Simulation summary

the gas-phase dissociative ionization e⁻ + Si(nPr)F2 → SiF2 + nPr⁺ (rearranged) + 2 e⁻ by ωB97M-V//ωB97X-D3(BJ) (remark: not checked against measurements) => thermochemical threshold energy at 0 K 8.55 eV
appearance of H⁺ from gaseous Si(O)H under electron impact (co-products: SiO + 2 e⁻) by ωB97M-V//ωB97X-D3(BJ) (remark: not checked against measurements) => thermochemical threshold energy at 0 K 14.27 eV
gas-phase dissociative ionization e⁻ + CuEt → Cu + C2H5⁺ + 2 e⁻ by CCSD(T)//ωB97X-D3(BJ) (remark: not checked against measurements) => thermochemical threshold energy at 0 K 10.41 eV
gas-phase ion-pair formation e⁻ + In(CH2tBu)Cl2 → In(CH2tBu)Cl⁺ + Cl⁻ + e⁻ by ωB97M-V//ωB97X-D3(BJ) (remark: not checked against measurements) => thermochemical threshold energy at 0 K 6.94 eV
the gas-phase dissociative ionization e⁻ + MoF4(NH2) → MoF4⁺ + NH2 + 2 e⁻ by CCSD(T)//ωB97X-D3(BJ) (remark: not checked against measurements; some of this molecule's thresholds have a large triples correction) => thermochemical threshold energy at 0 K 12.60 eV
reaction LaCl2Br(g) + e⁻ → LaCl2⁺(g) + Br⁻(g) + e⁻ by r²SCAN-D4//ωB97X-D3(BJ) (remark: not checked against measurements) => thermochemical threshold energy at 0 K 7.27 eV
gas-phase dissociative ionization e⁻ + SnMe2(NH2) → SnMe2⁺ + NH2 + 2 e⁻ by B2GP-PLYP-D3(BJ)//ωB97X-D3(BJ) (remark: not checked against measurements) => thermochemical threshold energy at 0 K 9.72 eV
gas-phase dissociative ionization e⁻ + MoCp(OMe) → MoCp⁺ + OCH3 + 2 e⁻ by r²SCAN-D4//ωB97X-D3(BJ) (remark: not checked against measurements) => thermochemical threshold energy at 0 K 10.63 eV
electron attachment to an isolated CF3SO3H molecule with dissociation into neutral CF3SO2 and the OH⁻ anion, parent molecule: trifluoromethanesulfonic acid by ωB97M-V//ωB97X-D3(BJ) (remark: not checked against measurements) => thermochemical threshold energy at 0 K 2.03 eV
gas-phase dissociative ionization e⁻ + Co(C2Me2)(CO)(NO) → Co(CO)(NO)⁺ + MeC≡CMe + 2 e⁻, C2Me2: 2-butyne by r²SCAN-D4//ωB97X-D3(BJ) (remark: not checked against measurements) => thermochemical threshold energy at 0 K 9.99 eV
the gas-phase dissociative electron attachment e⁻ + AsH2(NHtBu) → AsH2⁻ + NHtBu by CCSD(T)//ωB97X-D3(BJ) (remark: not checked against measurements) => thermochemical threshold energy at 0 K 1.30 eV
reaction Zr(SH)2(g) + e⁻ → Zr(SH)⁺(g) + SH(g) + 2e⁻ by B2GP-PLYP-D3(BJ)//ωB97X-D3(BJ) (remark: not checked against measurements; a ground state's spin is unsure) => thermochemical threshold energy at 0 K 10.48 eV